Computed values

Within rev-vdW-DF2, the band of the symmetric N-H stretch of weakly hydrogen-bonded NH2 bonded to Al (3 modes per cell) at the reacting site after the step N-H* + HfCl4 → N-HfCl3* + HCl on NH2/H-terminated AlN(10-10) (one NH2 on each surface Al, one H on each surface N) (computational cell 0.9 nm² in area) (remark: the product may have lower forms) is found to have an intensity-weighted mean harmonic frequency of 3367 cm-1.
Within r2SCAN+rVV10, the band of the Al-O stretch of OH bonded to two Al and Hf (mixed with the skeletal bend at Al bonded to six O; the higher in wavenumber of 2 such; one mode per cell) at the reacting site after the step O-H* + O-HfCl3* → (O)2HfCl2* + HCl (earlier: HfCl4 binds at O-H and loses Cl as HCl) on hydroxylated α-Al2O3(0001) slab bearing 15.3 bridging OH per square nanometer of surface (computational cell 1.4 nm² in area) (remark: such values missed their lab check in r2SCAN+rVV10; the product may have lower forms; less sure, as it couples to atoms that were held) is found to have a harm. freq. of 693 cm-1.
Within DFT-r2SCAN, the N–Cl complex (N(i)–Cl(C)) in 4H-CSi (4H polytype, charge 0, Cs symmetry, local vibrational mode: the only one found about its light atoms) is found to have a harm. freq. of 1163 cm-1 and a ν̃_harm (¹⁴N → ¹⁵N at the defect's N) of 1135 cm-1.
The band of the rock of CH3 bonded to N (the 2nd highest in wavenumber of 3 such; 2 modes per cell) at the reacting site after the step Si-H* + HfCp(NMe2)3 → Si-Hf(C5H5)(NMe2)2* + HNMe2 on Si(100)-(2×1):H with one H bonded to each Si of every dimer (computational cell 1.2 nm² in area) was studied in r2SCAN+rVV10 (remark: the product may have lower forms), where its intensity-weighted mean harmonic frequency equals 1145 cm-1 and its harmonic freq. (deuterated, H → D) equals 923 cm-1.
Within rev-vdW-DF2, the band of the Si-H stretch of SiH bonded to three N (9 modes per cell) on β-Si3N4(0001) with 6.0 Si-H and 6.0 NH per nm² (computational cell 1.5 nm² in area) (remark: such values missed their lab check in r2SCAN+rVV10) is found to have an intensity-weighted mean harmonic frequency of 2152 cm-1.
The band of the C-H stretch of CH2 bonded to C and N (mixed with the antisymmetric C-H stretch of CH3 bonded to C; the higher in wavenumber of 2 such; one mode per cell) at the reacting site after the step N-H* + Hf(NEtMe)4 → N-Hf(NEtMe)3* + HNEtMe on NH2-terminated α-cristobalite SiO2(101) (4.9 NH2/nm²) (computational cell 1.6 nm² in area) was studied in DFT-PBEsol (remark: such values missed their lab check in r2SCAN+rVV10; one of several forms of this termination; the product may have lower forms), where its harm. freq. equals 3008 cm-1.
The band of the Hf-F stretch of F bonded to two Hf (mixed with the antisymmetric Hf-F stretch of F bonded to three Hf; skeletal bend at Hf bonded to five F and three O; 6 modes per cell) on fluorinated monoclinic HfO2(-111), with 18.3 F per nm² (1.3 nm² cell) was studied in r2SCAN+rVV10 (remark: such values missed their lab check in r2SCAN+rVV10; less sure, as it couples to atoms that were held), where its intensity-weighted mean harmonic frequency equals 551 cm-1.
gaseous SeO(OH)⁺ (singlet, cation of: hydroxooxoselenium) was studied in ωB97X-D3(BJ), where its harmonic vibrational wavenumber (mode 1 of 6, in increasing order) equals 342 cm-1, its harmonic vibrational wavenumber (mode 2 of 6, in increasing order) equals 561 cm-1, its harmonic vibrational wavenumber (mode 3 of 6, in increasing order) equals 843 cm-1, its harmonic vibrational wavenumber (mode 4 of 6, in increasing order) equals 979 cm-1, its harmonic vibrational wavenumber (mode 5 of 6, in increasing order) equals 1145 cm-1 and its harmonic vibrational wavenumber (mode 6 of 6, in increasing order) equals 3645 cm-1.